DFT results

| Compound | Symmetry | Case | Theory | Remark | Result |
|---|---|---|---|---|---|
| (101)-oriented α-cristobalite SiO₂ with surface concentrations of 2.4 × 10¹⁴ OSi(CH3)3/cm² and 2.4 × 10¹⁴ OH/cm² | - | surface Si atom (bonded to O and 2 C, and to N of the adsorbate; 1.5 Å below the adsorbate-free surface's top heavy atom) beside reacted NH (turned into CH4N (with CH3 from the slab, on Si)), at a coverage of 0.61/nm² | HSE06 ΔSCF on r2SCAN+rVV10 geometries | its lab check passed, but had no case like this; one of several forms of this termination; other products may be lower | Si 2p3/2 core ionization energy (relative to the vacuum level of the surface with no adsorbate, calibrated using one experimental peak) 106.29 eV; ΔBE(Si 2p3/2) vs. the substrate peak -1.58 eV |
| Br-covered Nb(110) at a coverage of 9.8 Br atoms/nm², starting from the clean surface | - | simulation cell with a 0.92 nm² cross-section parallel to the surface | rev-vdW-DF2//r2SCAN+rVV10 | r2SCAN+rVV10 missed its lab check on level shifts | work function 4.12 eV; Φ(modified) − Φ(unmodified) -0.60 eV |
| gas-phase dissociation Cr(CO)4(PMe3) → Cr(CO)3(PMe3) + CO | - | - | B2GP-PLYP-D3(BJ)//ωB97X-D3(BJ) | not checked against measurements | bond dissociation energy (BDE) at 0 K 1.94 eV |
| (001)-oriented polar orthorhombic Hf₀.₅Zr₀.₅O₂ (space group Pca2_1) between short-circuited (110)-oriented tungsten electrodes | - | 8 cation planes thick, ordered alloy, bcc W strained to fit the film, single domain, polarization counted from cubic fluorite, with Ge in place of all the outermost cations at its top interface, polarized toward the top interface | r2SCAN+rVV10 | not checked against measurements | bulk-averaged out-of-plane polar cation–anion offset Δz_bulk 0.29 Å |
| InP | P6₃mc | hexagonal wurtzite, shear plane (0001), shear direction [11̄00], cell otherwise free to deform | HSE06 on r2SCAN geometries | the same calculation in r2SCAN missed its lab check | estimated ideal shear strength (ISS) at the peak strain from r2SCAN 6.17 GPa |
| two-layer stack of CdI₂-type ZnBr₂ atop SnS₂ in antiparallel AbC AcB order | - | sites labeled bottom to top, uppercase for anions and lowercase for cations, strained to the same lattice parameter | optB86b-vdW | not checked against measurements | electrostatic potential jump from the vacuum below to the vacuum above 136.4 mV; ω_shear (rigid layers) 16.3 1/cm; ω_LBM (rigid layers) 30.5 1/cm |
| gaseous Cr(C6H6) | - | name: (benzene)chromium | r2SCAN-D4//ωB97X-D3(BJ) | not checked against measurements | IP_vert 5.83 eV; adiabatic IE 5.57 eV; E(neutral) − E(anion) with both at the neutral equilibrium geometry -0.06 eV; AEA (anion consists of loosely bound fragments) 0.18 eV; negative-ion vertical detachment energy (ion made up of loosely held fragments) 0.42 eV |
| amorphous oxide with a metal composition of In:Ga:Zn = 2:1:3 | - | O atom (bonded to 4 In at 2.11 to 2.22 Å), quenched structure 7, no defects | LAK on r2SCAN geometries | such values missed their lab check; a learned potential made the glass | C_Q (e²qQ/h) of ¹⁷O 1.99 MHz |
| gaseous W(C2H4)(CO)5 | - | name: pentacarbonyl(ethylene)tungsten | r2SCAN-D4//ωB97X-D3(BJ) | not checked against measurements | AEA (anion consists of loosely bound fragments) 1.03 eV; negative-ion vertical detachment energy (ion made up of loosely held fragments) 2.31 eV |
| gas-phase oxidative addition Ru(PhEt) + H2S → RuH(PhEt)(SH) | - | PhEt: ethylbenzene | ωB97M-V//ωB97X-D3(BJ) (ωB97X-V for some structures) | this method missed its lab check on transition metals' reaction enthalpies | ΔH_r(T = 298 K) -227.2 kJ mol⁻¹; molar Gibbs energy change on reaction at 100 °C and a pressure of 1 bar -164.2 kJ mol⁻¹; molar Gibbs energy change on reaction at 200 °C and a pressure of 1 bar -146.9 kJ mol⁻¹; molar Gibbs energy change on reaction at 300 °C and a pressure of 1 bar -129.7 kJ mol⁻¹; molar Gibbs energy change on reaction at 400 °C and a pressure of 1 bar -112.6 kJ mol⁻¹ |
| added Zn atom in a-MgSiO₃ | - | in charge state +2, mean value across supercells | HSE06 on r2SCAN geometries | not checked against measurements; a learned potential made the glass; a lower path may be missing | energy barrier to migrate 10 Å from the most stable site 2.59 eV |
| XeF₂ on unpassivated, bare Pd(111) | - | molecularly adsorbed at 0.95 per nm² | rev-vdW-DF2 | the same calculation in r2SCAN+rVV10 missed its lab check; at best metastable, as a reacted form is lower in r2SCAN+rVV10 | adsorption energy (negative if bound) -0.43 eV |
| wurtzite AlN | P6₃mc | (Vac_N–C_N) defect complex, charge +1, Cs symmetry, local vibrational mode: the only one, mainly a stretch of Al-C | r2SCAN | may lie within the host's longitudinal optical band | kinetic energy distribution (KED) fraction for the C atom in the defect 0.70; mode kinetic energy fraction on Al at 1.85 Å from the defect's C 0.13; kinetic energy distribution (KED) fraction for the more strongly contributing of 2 Al atoms located 1.90 Å from the defect C 0.03; proportion of the vibrational mode's kinetic energy carried by an Al neighbour 1.90 Å away from the C of the defect (lesser share of 2 such neighbours) 0.02; vibration angle of the defect's C atom with respect to the c-axis 80 degrees |
| (111) facet of SrF₂ | - | reaction Sr(PMe3)* + 2 F* → Sr vacancy + SrF2(PMe3)(g) at a top Sr atom (originally bonded to 7 F), simulation cell with a 1.29 nm² cross-section parallel to the surface | ωB97M-V//r2SCAN+rVV10 | not checked against measurements | energy cost of releasing the etch product from the surface into the gas phase 6.66 eV |
| 4H-SiC | P6₃mc | Ta_Si defect, 4H polytype, charge -1, spin 1, on the quasi-cubic site of Si, about C3v symmetry, nucleus: C with 3 Si at 1.83 to 1.84 Å and 1 Ta at 2.07 Å, 2.07 Å from the atom with the most spin, mean of 3 alike | HSE06 | rough, as it's sensitive to the k-mesh | smallest-magnitude principal component of the carbon-13 HFC tensor -3.69 MHz; A(¹³C) principal value (second largest in magnitude) -7.03 MHz; principal ¹³C hyperfine coupling constant of largest magnitude -7.93 MHz; core-polarization correction to the ¹³C Fermi-contact hyperfine coupling 0.29 MHz |
| single layer Si₂SeTe of SnS type (upper: Si and Se, lower: Si and Te) | - | in a form that is relaxed from a start with the two planes slid opposite ways, and the metals close together between the chalcogens, on the polar form's lattice | r2SCAN+rVV10 | not checked against measurements; the gap closes away from the polar form, so it's sensitive to the k-mesh | total-energy difference E − E(polar) -769.61 meV per 4-atom cell |
| O–O-preserving pathway for Zr–N cleavage by H₂O₂(aq) in a ZrF₃-NHZr(OH)₃ cluster representing the oxidized surface of zirconium nitride | - | 3 additional explicit waters, etchant concentration 1 mol/L, via initial coordination of the entering group to the metal | ωB97M-V/SMD//B3LYP-D4 | this method missed its lab check; includes the metal's uptake of water; the metal may hold too few waters; forms with a further bridge, which can be much lower, were left out | E_elec(PC) rel. to isolated reactants -314.2 kJ mol⁻¹ |
| (111)-oriented silicon passivated with one hydrogen atom on each topmost atom | - | ordered monolayer of the alkene C8H7F9 (Si-H* + R-CH=CH2 → Si-CH2CH2R*, R = 1H,1H,2H,2H-perfluorohexyl), coverage 3.13 molecules nm⁻², 2 per surface cell | r2SCAN+rVV10 on rev-vdW-DF2 geometries | this kind of calculation missed its lab check; such changes were mostly too negative | work function change upon coating (vacuum level shift, no band bending) 0.34 eV |
| reaction Ru(acac)2(CO)2* → Ru(acac)2(CO)* + CO* on Ru(0001) precovered with 4.4 C2H5 per nm² | - | 1.59 nm² cell, acac: acetylacetonate | RPBE//rev-vdW-DF2 | the layer rearranges into a higher form than its reference, and a lower one may exist; the search may have missed a lower arrangement of the layer; the reactant is unbound in this method, so this means little | E_TS − E_IS, with the adsorbed reactant as initial state 0.55 eV |
| ceria (CeO2) | Fm-3m | Hf on Ce's site | DD-RSH-CAM | - | d_NN(Hf–O) at q = +3 2.03 Å; magnitude of the Hf displacement from its lattice site for defect charge +3 0.47 Å; d_NN(Hf–O) at q = +2 2.08 Å; magnitude of the Hf displacement from its lattice site for defect charge +2 0.38 Å; d_NN(Hf–O) at q = 0 2.24 Å; magnitude of the Hf displacement from its lattice site for defect charge 0 0.01 Å |
| monoclinic HfO2 | P21/c | W on Hf's site next to interstitial O, charge -1, spin 1/2, about C1 symmetry, nucleus: Hf with 7 O at 2.03 to 2.32 Å, 3.4 Å from the atom with the most spin, mean of 2 alike | HSE06 | hardly checked against measurements for such a metal; the isotropic part lacks core polarization | ¹⁷⁷Hf A-tensor eigenvalue of smallest magnitude 9.99 MHz; intermediate-magnitude principal value of the ¹⁷⁷Hf hyperfine tensor 10.6 MHz; ¹⁷⁷Hf A-tensor eigenvalue of largest magnitude 11.8 MHz |
| bare Co(0001) | - | reacted GeCl4 (split into Ge (on Co) and 4 × Cl (on Co)), coverage 1.19 per nm² | r2SCAN on r2SCAN+rVV10 geometries | other products may be lower | work function after adsorption 5.02 eV |
| Ni | Fm3̄m | kink in the [011]-oriented step on the (100) surface, calculated on vicinal (11 2̄ 1) with 9.0 Å wide terraces and a kink–kink distance of 7.3 Å, no reconstruction | r2SCAN+rVV10 on rescaled PBEsol geometries | this method missed its lab check | mean thermal kink spacing x_0 (independent-kink estimate, 25 °C) 220 nm |
| P vacancy with added H near the interface of pseudomorphic In₀.₅Ga₀.₅As on InP(001) | - | 2.3 Å from interface 1 on the InP side | HSE06 | one site in one model | net spin magnetic moment in charge state 0 0.00 μ_B; nearest-neighbour distance of the H atom (H–In), q = 0 1.911 Å; IAO atomic charge of H for the defect in charge state 0 -0.17 e |
| NiAl | Pm-3m | Ca migration by the vacancy mechanism, on Al's site, paired with a vacancy of Al | optB86b-vdW on r2SCAN geometries | not checked against measurements; activation energies built on it missed their lab check | 3D migration barrier 2.14 eV; maximum saddle-point energy of the dopant-moving jumps, with the lowest dopant–vacancy pair as zero 2.14 eV |
| activated complex for hydrogen diffusion into the (100) face of copper | - | H coverage 10.2 nm⁻² (6 per cell), least strongly bound atom between its lowest-energy surface and subsurface (depth ≤ 2.15 Å) sites, others stay on the surface | rev-vdW-DF2 | the saddle leads to a state with another adatom moved | vertical position of H above the clean surface's outermost atoms -0.25 Å; shortest d(H–Cu) 1.72 Å; minimum separation between this H and the remaining H adatoms 2.87 Å; net charge on hydrogen (Bader partitioning) -0.27 e |
| an extra Ge atom in amorphous Ru70Ta30 | - | relaxed from the largest voids, mean over sites | RPBE on r2SCAN geometries | not checked against measurements; a learned potential made the glass | dissolution energy relative to bulk Ge -0.43 eV |
| HfSiO₄ | I4₁/amd | Mn_Hf defect, +1 charge state, spin-2, near-Cs symmetry | r2SCAN on HSE06 geometries | the ground state is unsure | total spin population on the Hf atoms -0.01 electrons; total spin population on the Mn atoms 2.95 electrons; total spin population on the O atoms 1.06 electrons; total spin population on the Si atoms 0.00 electrons |
| cubic BN | - | (Mg_B–C_B) defect complex, charge -1, spin 1/2, about C1 symmetry, nucleus: Mg with 4 N at 1.82 to 1.84 Å, part of the defect, 2.61 Å from the atom with the most spin | HSE06 | this charge is never the stable one; the isotropic part lacks core polarization | ²⁵Mg isotropic hyperfine coupling constant -1.29 MHz; b(²⁵Mg) = (A∥ − a)/2 -0.31 MHz |
| bare Ir(111) | - | Cl atom (bonded to 2 Ir of the surface) of the adsorbed product of the step MoCl4* → MoCl3* + Cl* (earlier: MoCl5 dissociates at its bond to Cl), coverage 0.98 per nm² | RPBE ΔSCF on r2SCAN+rVV10 geometries | its lab check passed, but had no case like this; the product may have lower forms | E_B(Cl 2p3/2) (E_F = 0, calibrated to one experimental line) 198.18 eV |
| clean InAs(001)(2×4)-β2 | - | reaction H2S(g) → SH* + H* (dissociative adsorption) at the two atoms of one dimer (bare As and bare As), for a top dimer in a 2.96 nm² periodic cell | transition-state theory on rev-vdW-DF2//r2SCAN+rVV10 | r2SCAN+rVV10 missed its lab check on barriers; the saddle may be that of another motion | log10(rate/s⁻¹) per free site from the gas at 1 Torr, 400 °C -2.1; log10(rate/s⁻¹) per free site from the gas at 1 Torr, 550 °C -1.3; log10(rate/s⁻¹) per free site from the gas at 1 Torr, 700 °C -0.7; log k (base 10, s⁻¹) relative to an intermediate as the starting state, T = 400 °C 3.4; log k (base 10, s⁻¹) relative to an intermediate as the starting state, T = 550 °C 5.0; log k (base 10, s⁻¹) relative to an intermediate as the starting state, T = 700 °C 6.1 |
| In-Zn-O in the amorphous phase (In:Zn at. ratio 1:3) | - | In atom (bonded to 6 O; 3.16 Å from the defect) at interstitial H (charge -1; as H on metal; nearest metals Zn at 1.6 Å, In at 1.9 Å, Zn at 2.7 Å, Zn at 3.0 Å and Zn at 3.1 Å) | LAK on r2SCAN geometries | such values missed their lab check, which had only other elements; a learned potential made the glass; usually not the lowest form at this charge; the sign means little, as η is near 1 | ¹¹⁵In C_Q -199 MHz |